Computed values

When Hf on Ca's site in CaF2 [Fm-3m] is calculated with r²SCAN, the nearest-neighbour distance dNN of Hf (neighbour: F), charge +2 is 2.12 Å, the magnitude of the Hf displacement from its lattice site for defect charge +2 is 0.00 Å, the nearest-neighbour distance dNN of Hf (neighbour: F), charge +1 is 2.22 Å, the magnitude of the Hf displacement from its lattice site for defect charge +1 is 0.00 Å, the nearest-neighbour distance dNN of Hf (neighbour: F), charge 0 is 2.33 Å and the magnitude of the Hf displacement from its lattice site for defect charge 0 is 0.00 Å. We ran HSE06 on Hf on Al's site in alpha-AlF3 [R-3c] (remark: this charge state isn't settled) and found that its nearest-neighbour distance dNN of Hf (neighbour: F), charge +1 is 1.97 Å, its magnitude of the Hf displacement from its lattice site for defect charge +1 is 0.00 Å, its nearest-neighbour distance dNN of Hf (neighbour: F), charge 0 is 2.03 Å, its magnitude of the Hf displacement from its lattice site for defect charge 0 is 0.00 Å, its nearest-neighbour distance dNN of Hf (neighbour: F), charge -1 is 1.94 Å and its magnitude of the Hf displacement from its lattice site for defect charge -1 is 0.57 Å.